Simulation summary

We ran DFT-r2SCAN on monoclinic HfNbCu₂ [Pm, no. 6] and found that its calculated bandgap is 0.0 eV. We ran DFT-r2SCAN on tetragonal Sr₃MoTe₅ [I4/mcm, no. 140] and found that its calculated bandgap is 0.0 eV. We ran DFT-HSE06 on rhombohedral YAl(BO₃)₂ [R3̄, no. 148] and found that its calculated bandgap is 7.4 eV. We ran DFT-r2SCAN on tetragonal BaZnSb₂ [I4/mmm, no. 139] and found that its calculated bandgap is 0.0 eV. We ran DFT-HSE06 on BeTa2O6 [P321] and found that its calculated bandgap is 5.0 eV. When tetragonal SrYGaTe₄ [P4₁22, no. 91] is calculated with DFT-r2SCAN, the calculated bandgap is 0.0 eV. When ZrNbMn4 [R3m] is calculated with r2SCAN+rVV10, the calculated bandgap is 0.0 eV. We ran r2SCAN+rVV10 on orthorhombic V₂MoO₈ [Pmn2₁, no. 31] (ISPIN = 1) and found that its calculated bandgap is 1.6 eV.